First-principles data

We ran HSE06-D3//r²SCAN+rVV10 on CoCp2 adsorbed on bare Si(100), with buckled dimers (p(2×2)) (coverage 0.85 × 10¹⁴ cm⁻², molecular state) (remark: the same calculation in r2SCAN+rVV10 missed its lab check; partly dissociated, with a bond stretched by over 18%) and found that its adsorption energy (negative if bound) is -2.43 eV.

When CH3F on α-cristobalite SiO2(101) with 2.4 trimethylsiloxy and 2.4 OH groups per nm² (coverage 0.61 × 10¹⁴ cm⁻², molecular state) is calculated with r²SCAN+rVV10 (remark: not checked against measurements; one of several forms of this termination), the adsorption energy (negative if bound) is -0.43 eV.

We ran r²SCAN+rVV10 on SiH4 adsorbed on bare amorphous HfO2 (coverage 0.84 per nm², intact) (remark: not checked against measurements; one small patch, and a learned potential made the glass; at best metastable, as a reacted form is lower in r2SCAN+rVV10) and found that its adsorption energy (negative if bound) is -0.87 eV.

When NMe3 adsorbed on fluorinated α-Al2O3(0001), with 15.3 bridging F per nm² (coverage 0.73 per nm², intact) is calculated with HSE06-D3//r²SCAN+rVV10 (remark: not checked against measurements), the adsorption energy (negative if bound) is -0.45 eV.